Computed values

Crystal & System & Method & Remark & Energy relative to the polar Pca21 film [meV per formula unit] \\
\hline
polar orthorhombic (Pca21) Hf$_{0.5}$Zr$_{0.5}$O$_2$ with Y on 6.25% of the cation sites and compensating vacancies on 1.56% of the O sites & clamped to the polar phase's (111) plane at -3% biaxial strain, in its own lowest orientation, one quasi-random Hf15Zr15Y2O63 cell & GGA-PBEsol & not checked against measurements & -1.2 \\
polar orthorhombic (Pca21) ZrO2 with Sr on 3.12% of the cation sites and compensating vacancies on 1.56% of the O sites & clamped to the polar phase's (001) plane at +3% biaxial strain, in its own lowest orientation, one quasi-random Zr31SrO63 cell & LDA & not checked against measurements & -23.3 \\
polar orthorhombic (Pca21) HfO2 & clamped to the polar phase's (001) plane at +2% biaxial strain, in its own lowest orientation & LDA & not checked against measurements & -11.4 \\
antipolar orthorhombic (Pbca) HfO$_2$ doped with 3.12 cat.% Ca, charge-compensated by oxygen vacancies on 1.56% of the O sites & clamped to the polar phase's (001) plane at +2% biaxial strain, in its own lowest orientation, one quasi-random Hf31CaO63 cell & HSE06 on r²SCAN+rVV10 geometries & not checked against measurements & -18.6 \\
antipolar orthorhombic Pbca Hf$_{0.5}$Zr$_{0.5}$O$_2$ with a cerium cation fraction of 6.25% & clamped to the polar phase's (111) plane at -2% biaxial strain, in its own lowest orientation, one quasi-random Hf15Zr15Ce2O64 cell & LDA & not checked against measurements & -12.1 \\
Y-substituted m-phase ZrO$_2$ (P21/c) with an Y cation fraction of 6.25% and a compensating O-vacancy fraction of 1.56% & clamped to the polar phase's (001) plane at +1% biaxial strain, in its own lowest orientation, one quasi-random Zr30Y2O63 cell & HSE06 on r²SCAN+rVV10 geometries & not checked against measurements & -49.2 \\
polar orthorhombic (Pca21) Hf$_{0.5}$Zr$_{0.5}$O$_2$ with Al on 6.25% of the cation sites and compensating vacancies on 1.56% of the O sites & clamped to the polar phase's (001) plane at -1% biaxial strain, in its own lowest orientation, one quasi-random Hf15Zr15Al2O63 cell & r²SCAN+rVV10 & not checked against measurements & 0.0 \\
tetragonal (P42/nmc) Hf0.5Zr0.5O2 & clamped to the polar phase's (001) plane at -3% biaxial strain, in its own lowest orientation, one quasi-random Hf16Zr16O64 cell & HSE06 on r²SCAN+rVV10 geometries & the same calculation in r2SCAN+rVV10 missed its lab check & 12.5 \\
Ga-doped tetragonal (P42/nmc) Hf$_{0.5}$Zr$_{0.5}$O$_2$ with Ga on 6.25% of cation sites and compensating vacancies on 1.56% of O sites & clamped to the polar phase's (001) plane at 0% biaxial strain, in its own lowest orientation, one quasi-random Hf15Zr15Ga2O63 cell & GGA-PBEsol & the same calculation in r2SCAN+rVV10 missed its lab check; the tetragonal cell is distorted, and is tetragonal only on average & 16.2 \\
tetragonal (P42/nmc) ZrO2 with Ti on 6.25% of the cation sites & clamped to the polar phase's (111) plane at +1% biaxial strain, in its own lowest orientation, one quasi-random Zr30Ti2O64 cell & LDA & the same calculation in r2SCAN+rVV10 missed its lab check & 8.6 \\
polar orthorhombic (Pca21) HfO$_2$ with Sr on 3.12% of the cation sites and compensating vacancies on 1.56% of the O sites & clamped to the polar phase's (111) plane at -2% biaxial strain, in its own lowest orientation, one quasi-random Hf31SrO63 cell & GGA-PBEsol & not checked against measurements & 0.0 \\
ZrO$_2$ with the tetragonal P42/nmc structure & clamped to the polar phase's (001) plane at +1% biaxial strain, in its own lowest orientation & RPA@r²SCAN on r²SCAN+rVV10 geometries & the same calculation in r2SCAN+rVV10 missed its lab check & 41.8 \\
polar orthorhombic (Pca21) HfO$_2$ with Mg on 3.12% of the cation sites and compensating vacancies on 1.56% of the O sites & clamped to the polar phase's (001) plane at +3% biaxial strain, in its own lowest orientation, one quasi-random Hf31MgO63 cell & HSE06 on r²SCAN+rVV10 geometries & not checked against measurements & -21.8 \\
polar orthorhombic (Pca21) ZrO2 with Y on 6.25% of the cation sites and Ta on 6.25% of the cation sites & clamped to the polar phase's (001) plane at -2% biaxial strain, in its own lowest orientation, one quasi-random Zr28Y2Ta2O64 cell & r²SCAN+rVV10 & not checked against measurements & -23.0 \\
antipolar orthorhombic (Pbca) Hf$_{0.5}$Zr$_{0.5}$O$_2$ doped with 6.25 cat.% Sc, charge-compensated by oxygen vacancies on 1.56% of the O sites & clamped to the polar phase's (001) plane at +3% biaxial strain, in its own lowest orientation, one quasi-random Hf15Zr15Sc2O63 cell & r²SCAN+rVV10 & not checked against measurements & -29.3 \\
Sc-doped tetragonal (P42/nmc) ZrO$_2$ with Sc on 6.25% of cation sites and compensating vacancies on 1.56% of O sites & clamped to the polar phase's (001) plane at -1% biaxial strain, in its own lowest orientation, one quasi-random Zr30Sc2O63 cell & LDA & the same calculation in r2SCAN+rVV10 missed its lab check & -8.3 \\
silicon-doped tetragonal-phase HfO$_2$ (P42/nmc), doping level 6.25% of cation sites & clamped to the polar phase's (111) plane at +1% biaxial strain, in its own lowest orientation, one quasi-random Hf30Si2O64 cell & LDA & the same calculation in r2SCAN+rVV10 missed its lab check; the tetragonal cell is distorted, and is tetragonal only on average & -10.0 \\
HfO$_2$ with the monoclinic P21/c structure and 6.25% cationic substitution by Ce & clamped to the polar phase's (111) plane at -1% biaxial strain, in its own lowest orientation, one quasi-random Hf30Ce2O64 cell & LDA & not checked against measurements; the monoclinic phase is strongly distorted & 43.7 \\
monoclinic (P21/c) Hf0.5Zr0.5O2 with Ti on 6.25% of the cation sites & clamped to the polar phase's (001) plane at 0% biaxial strain, in its own lowest orientation, one quasi-random Hf15Zr15Ti2O64 cell & r²SCAN & not checked against measurements & -48.7 \\
polar orthorhombic (Pca21) ZrO$_2$ with Ca on 3.12% of the cation sites and compensating vacancies on 1.56% of the O sites & clamped to the polar phase's (001) plane at 0% biaxial strain, in its own lowest orientation, one quasi-random Zr31CaO63 cell & LDA & not checked against measurements & 0.0 \\
antipolar orthorhombic (Pbca) Hf$_{0.5}$Zr$_{0.5}$O$_2$ doped with 3.12 cat.% Mg, charge-compensated by oxygen vacancies on 1.56% of the O sites & clamped to the polar phase's (111) plane at +3% biaxial strain, in its own lowest orientation, one quasi-random Zr16Hf15MgO63 cell & LDA & not checked against measurements & 4.8 \\
non-polar orthorhombic (Pbcn) HfO2 with Ti on 6.25% of the cation sites & clamped to the polar phase's (001) plane at -1% biaxial strain, in its own lowest orientation, one quasi-random Hf30Ti2O64 cell & r²SCAN+rVV10 & not checked against measurements & 38.3 \\
polar orthorhombic (Pca21) HfO$_2$ with Ba on 3.12% of the cation sites and compensating vacancies on 1.56% of the O sites & clamped to the polar phase's (001) plane at +3% biaxial strain, in its own lowest orientation, one quasi-random Hf31BaO63 cell & LDA & not checked against measurements & -27.1 \\
Sc-substituted m-phase HfO$_2$ (P21/c) with a Sc cation fraction of 6.25% and a compensating O-vacancy fraction of 1.56% & clamped to the polar phase's (001) plane at -3% biaxial strain, in its own lowest orientation, one quasi-random Hf30Sc2O63 cell & GGA-PBEsol & not checked against measurements & -48.8 \\